Sc$_{4}$FeAl$_{3}$ (Im$\bar{3}$m) / DFT (r2SCAN) / maximum on-site magnetic moment 2.21 Bohr magnetons / net magnetization 0.04 T / Fermi-level spin polarization magnitude 50 % / magnetic energy difference ΔE = E$_{other}$ − E$_{FM}$ (lowest-energy other order) 24 meV per magnetic atom
LiAu7Al2 (I4/mmm), (118) surface / DFT (r2SCAN) / work function φ 4.67 eV
MgGaVO4 (Imma) / r2SCAN+U / compression modulus 179 GPa
BaMg$_{4}$Au (Pmma) / DFT (r2SCAN) / formation energy -0.33 eV atom⁻¹